Compound; Symmetry; Functional; Remark; ΔE_mix vs. I4/mmm Ba2MoO4 and I4/mmm Ba2MoS4 [meV per atom]
monoclinic Mo2Ba4SO7; C2/m, monoclinic; SOGGA; doubtful: it includes the strain energy of another functional's geometry; 121.3
Ba4Mo2S5O3; C2/m; r²SCAN; doubtful: the cell and its end members may not have kept one structure; 16.98